| compound | symmetry | case | functional | mean distance to the nearest neighbour [Å] | mean distance from the Cl site to its first shell of neighbours [Å] |
|---|---|---|---|---|---|
| SiSCl2 | C2/m | on the lattice of SiSBr2 | rVV10 | 2.152 | 2.282 |